Computed values

Compound & Symmetry & Functional & Remark & Result \\
\hline
tetragonal Sr5GeSi2 & I4/mcm, tetragonal & r2SCAN & - & calculated band gap 0.00 eV \\
tetragonal HfNi6Al & P4/mmm, tetragonal & r2SCAN & metallic, and in good metals electrons carry most of the heat & carrier thermal conductivity at 300 K according to the Wiedemann–Franz law 40 W/mK; B/G 2.13; compressional wave velocity 5.77 km/s; shear wave velocity 3.10 km/s; vm 3.46 km/s; Debye characteristic temperature 453 K; κ_min 1.3 W/mK \\
rhombohedral Sr3LuCrO6 & R-3c, rhombohedral & r2SCAN+U & - & total magnetic moment per atom 0.00 μB/atom \\
TlAgSe & Pnma & r2SCAN with spin–orbit coupling & - & SOC-induced valence-band spin splitting 0.00 meV; spin-splitting parameter α of the valence band 0.00 eV Å; SOC-induced conduction-band spin splitting 0.00 meV; linear spin-splitting coefficient of the conduction band 0.00 eV Å \\